Calculated properties

| compound | system | method | remark | passivation energy referenced to molecular H2, negative when exothermic, with EF at mid-gap of orthorhombic Hf0.5Zr0.5O2 [eV] |
|---|---|---|---|---|
| an O vacancy with added H near the interface of orthorhombic Hf0.5Zr0.5O2(100) on amorphous SiO2 | 1.8 Å into the orthorhombic Hf0.5Zr0.5O2 from interface 1 | DFT-r2SCAN | one site in one model; the defect moves or rebonds away from this site; the passivant doesn't stay bonded at the defect; a nearby site is lower; a lower state of another sort isn't counted; includes a wider rearrangement of the stack; its depth differs with its charge; not checked against measurements | 0.60 |